First-principles data

- CsAgF3 (I4/mcm, No. 140), rubidium substituting for cesium, site fraction 1/6: r2SCAN meta-GGA ΔE_sub 0.08 eV
- Al3As2Sb (Imm2, No. 44): HSE06 hybrid DFT calculated band gap 1.77 eV
- InGaSSe (R3m, No. 160): MACE-MPA-0 (machine-learned potential) (remark: doubtful: it includes the strain energy of another functional's geometry) E_f -0.53 eV per atom
- Hf2TiCN2 (P3m1), (11-20) surface, 7.9 Å film: DFT (PBEsol) surface energy per unit area 3.29 J m-2
- SnC (P63mc, No. 186), neutral carbon vacancy defect (site 2 of 2), 32-site supercell, μ_Sn at the Sn-rich limit: PET-OMat-S (machine-learned potential) formation enthalpy 1.68 eV
- GaAlN2 (P3m1), neutral N-on-Al antisite, 36-atom cell: HSE06@PBE (remark: doubtful) calculated gap between the highest occupied and lowest unoccupied levels 2.114 eV
- NiAl (R-3m), (10-10) surface, 7.1 Å film: r2SCAN+rVV10 surface energy per unit area 1.81 J m-2
- SnWO5 (Pmma, No. 51), hydrogen substituting for oxygen (site 1 of 5), x_H = 5%: DFT (PBEsol) DOS near EF (about ±0.4 eV) 0.189 states/eV per atom